Simulation summary

At the optB88-vdW//r²SCAN+rVV10 level, TiBr4 adsorbed on a full inhibitor layer of aniline (bound by aniline → C6H6N* + ½ H2; 4.5 per nm²), less one molecule per cell, on clean TiN (100) facet (1.78 nm² of surface per supercell) (remark: not checked against measurements) shows a molecular adsorption energy (negative if bound) of -0.76 eV. At the transition-state theory on r²SCAN+rVV10 level, the reaction O-H* + Ru(EtCp)2 → O-Ru(EtCp)* + EtCpH (Ru(EtCp)2 = bis(ethylcyclopentadienyl)ruthenium) at a full inhibitor layer of benzotriazole (bound by benzotriazole + OH* → C6H4N3* + H2O; 2.1 per nm²) on a-SiO2 with a surface OH coverage of 4.1 per nm² (surface cell area 1.45 nm², p = 10 Pa) (remark: not checked against measurements; one patch of a glass that a learned potential made; the separated products may be too high; the slab has a lower form; with estimated vibrations) shows a log10 of the prefactor of desorption of the gaseous product in s⁻¹ (250 °C) of 20.5 and a log10 of the rate constant of desorption of the gaseous product in s⁻¹ (250 °C) of 10.9. According to r²SCAN+rVV10, tricarbonyl(trimethylenemethane)ruthenium adsorbed on silicon (100)-(2×1) surface in which every dimer carries one NH2 group and one hydrogen atom (NH2 always on the same side of the row) (1.18 nm² of surface per supercell) has a shortest distance from the molecule's O to the surface's H of 2.29 Å. According to transition-state theory on r²SCAN+rVV10, the reaction WF6 → WF5* + F* at a full inhibitor layer of acetylacetone (enol) (bound by Hacac → C5H7O2* + ½ H2; 2.7 per nm²), less one molecule per cell, on clean W(110) surface (surface cell area 1.48 nm², p = 10 Pa) (remark: not checked against measurements; an unconfirmed saddle; with estimated vibrations) has a log10 of the net rate per site in s⁻¹, ignoring competing reactions (250 °C) of 4.1, a log10 of the net rate per site in s⁻¹, ignoring competing reactions (400 °C) of 4.1 and a log10 of the net rate per site in s⁻¹, ignoring competing reactions (550 °C) of 4.0. According to rev-vdW-DF2//r²SCAN+rVV10, (cyclopentadienyl)tris(dimethylamido)hafnium adsorbed on a full inhibitor layer of benzotriazole (bound by benzotriazole + OH* → C6H4N3* + H2O; 4.2 per nm²) on a-HfO2 with a surface OH coverage of 6.7 per nm² (1.19 nm² of surface per supercell) (remark: not checked against measurements; one patch of a glass that a learned potential made) has a molecular adsorption energy (negative if bound) of -0.83 eV. According to rev-vdW-DF2//r²SCAN+rVV10, the reaction [C6H17N2Si]* + HfCp2Me2 → Me* + [C6H17N2Si]Hf(C5H5)2Me* (HfCp2Me2 = bis(cyclopentadienyl)dimethylhafnium) at a full inhibitor layer of bis(dimethylamino)dimethylsilane (bound by SiMe2(NMe2)2 → SiC6H17N2* + ½ H2; 1.9 per nm²), less one molecule per cell, on clean Ru(0001) surface (1.57 nm² of surface per supercell) (remark: not checked against measurements; from a constrained structure, not a true saddle) has a transition-state energy (relative to the separated reactants) of 0.63 eV and an activation barrier (from the adsorbed state) of 1.87 eV. At the r²SCAN+rVV10 level, HfCl4 adsorbed on a full inhibitor layer of trimethoxy(propyl)silane (bound by Si(nPr)(OMe)3 → SiC6H15O3* + ½ H2; 1.4 per nm²) on clean Co(0001) surface (1.47 nm² of surface per supercell) (remark: not checked against measurements; the inhibitors move aside, over an unknown barrier) shows a molecular adsorption energy (negative if bound) of -2.34 eV. At the transition-state theory on rev-vdW-DF2//r²SCAN+rVV10 level, the reaction C8H17S* + H2O → OctSH + OH* at a full inhibitor layer of 1-octanethiol (bound by OctSH → C8H17S* + ½ H2; 6.1 per nm²) on clean Cu(111) surface (surface cell area 1.48 nm², p = 10 Pa) (remark: r2SCAN+rVV10 missed its lab check on layers' densities and losses; a higher saddle may lie on the way; a lower path may exist) shows a log10 of the reverse rate constant in s⁻¹ (250 °C) of 10.7 and a log10 of the reaction probability per collision (250 °C) of -16.6. At the r²SCAN+rVV10 level, the reaction [C6H5N]H* + Ru(EtCp)2 → [C6H5N]Ru(EtCp)* + EtCpH (Ru(EtCp)2 = bis(ethylcyclopentadienyl)ruthenium) at a full inhibitor layer of aniline (bound by aniline → C6H6N* + H*; 2.7 per nm²), less one molecule per cell, on adsorbate-free amorphous Al2O3 (1.11 nm² of surface per supercell) (remark: not checked against measurements; one patch of a glass that a learned potential made) shows a transition-state energy (relative to the separated reactants) of 2.45 eV, a reaction energy (from the separated reactants to the adsorbed products) of 1.19 eV and a reaction energy (from the separated reactants to the separated products) of 1.92 eV. According to transition-state theory on HSE06-D3(BJ)//r²SCAN+rVV10, the reaction N-H* + HfCp(NMe2)3 → N-Hf(C5H5)(NMe2)2* + HNMe2 (HfCp(NMe2)3 = (cyclopentadienyl)tris(dimethylamido)hafnium) at a full inhibitor layer of octylphosphonic acid (bound by OctPO3H2 + NH2* → PC8H18O3* + NH3; 4.3 per nm²), less one molecule per cell, on NH2/NH-terminated amorphous Si3N4 (4.3 NH2/nm², 4.3 NH/nm²) (surface cell area 1.16 nm², p = 10 Pa) (remark: not checked against measurements; from a constrained structure, not a true saddle; its edge-sharing tetrahedra may be unusually reactive; one patch of a glass that a learned potential made; the final products' energy is unknown; the reference layer relaxed to a lower form; the slab has a lower form; with estimated vibrations) has a log10 of the net rate per site in s⁻¹, ignoring competing reactions (150 °C) of -75.6, a log10 of the net rate per site in s⁻¹, ignoring competing reactions (250 °C) of -62.0 and a log10 of the net rate per site in s⁻¹, ignoring competing reactions (350 °C) of -52.7. According to r²SCAN+rVV10, the reaction [C4H9S]* + MoCl5 → Cl* + [C4H9S]MoCl4 at a full inhibitor layer of butanethiol (bound by BuSH → C4H9S* + ½ H2; 5.4 per nm²) on clean Pt(111) surface (1.67 nm² of surface per supercell) (remark: not checked against measurements; a lower path may exist; the top may be a constrained point on the way into the layer) has a transition-state energy (relative to the separated reactants) of 0.52 eV. At the HSE06-D3(BJ)//r²SCAN+rVV10 level, the reaction N-H* + Ru(EtCp)2 → N-Ru(EtCp)* + EtCpH (Ru(EtCp)2 = bis(ethylcyclopentadienyl)ruthenium) at a full inhibitor layer of (dimethylamino)trimethylsilane (bound by SiMe3(NMe2) + H* → SiC3H9* + C2H7N; 2.5 per nm²) on amorphous Si2N2O surface model with NH2, OH and NH groups at respective areal densities of 1.7, 3.4 and 3.4 nm⁻² (1.18 nm² of surface per supercell) (remark: not checked against measurements; a higher saddle may lie on the way; from a constrained structure, not a true saddle; its edge-sharing tetrahedra may be unusually reactive; one patch of a glass that a learned potential made; the slab has a lower form) shows a transition-state energy (relative to the separated reactants) of 3.01 eV, an activation barrier (from the adsorbed state) of 3.72 eV and a shift of the transition-state energy by the inhibitor (inhibited less uninhibited surface, each at its best site) of 1.61 eV. According to rev-vdW-DF2//r²SCAN+rVV10, the reaction SiMe3(NMe2) → C5H14NSi* + H* (by C-H scission; SiMe3(NMe2) = (dimethylamino)trimethylsilane) on clean Rh(111) surface (0.99 nm² of surface per supercell) (remark: not checked against measurements; its electronic state is in doubt; r2SCAN+rVV10's magnetism here may be an artefact) has a reaction energy (from the separated reactants to the adsorbed products, with the surface annealed) of -1.50 eV. According to rev-vdW-DF2//r²SCAN+rVV10, the reaction Ru(tmm)(CO)3 → Ru(tmm)(CO)2* + CO* (Ru(tmm)(CO)3 = tricarbonyl(trimethylenemethane)ruthenium) on Mo(110), with half a layer of O in threefold hollows (2×1) (1.12 nm² cell) (remark: not checked against measurements) has a reaction energy (from the separated reactants to the adsorbed products) of -0.91 eV. According to optB88-vdW//r²SCAN+rVV10, MoO2Cl2 adsorbed on a full inhibitor layer of pyridine (bound by pyridine → C5H4N* + H*; 2.0 per nm²), less one molecule per cell, on a-MoO3 surface (4.1 OH nm⁻²) representing the native oxide of molybdenum (1.46 nm² of surface per supercell) (remark: not checked against measurements; a better pose may have been missed; its electronic state is in doubt; one patch of a glass that a learned potential made) has a molecular adsorption energy (negative if bound) of -1.18 eV. At the transition-state theory on r²SCAN+rVV10 level, the reaction [C6H6N]* + Ru(tmm)(CO)3 → [C6H6N]Ru(tmm)(CO)2* + CO (Ru(tmm)(CO)3 = tricarbonyl(trimethylenemethane)ruthenium) at a full inhibitor layer of aniline (bound by aniline + OH* → C6H6N* + H2O; 3.6 per nm²) on wurtzite CoO(0001) with 5.7 bridging OH per nm² (a model of native cobalt oxide) (surface cell area 1.40 nm², p = 10 Pa) (remark: not checked against measurements; from a constrained structure, not a true saddle; with estimated vibrations) shows a log10 of the prefactor of the reaction from the adsorbed state in s⁻¹ (250 °C) of 13.0 and a log10 of the rate constant of the reaction from the adsorbed state in s⁻¹ (250 °C) of -28.4. According to transition-state theory on optB88-vdW//r²SCAN+rVV10 (no better than guessing on published processes), the initial uptake of pentakis(dimethylamido)tantalum with no inhibitor on bare cubic TaN(100), distorted versus amorphous SiO2 with 4.1 OH per nm² (precursor supplied at 10 Pa) (remark: r2SCAN+rVV10 missed its lab check on sticking probabilities; first steps on ideal surfaces, not a film's selectivity; one patch of a glass that a learned potential made; the slab has a lower form; this approach missed its lab check on selectivity; uptake on TaN(100) may be too high) has a log10 of the uptake rate on TaN(100) over that on SiO2 (150 °C) of 0.0, a log10 of the uptake rate on TaN(100) over that on SiO2 (250 °C) of 0.0 and a log10 of the uptake rate on TaN(100) over that on SiO2 (350 °C) of 0.0.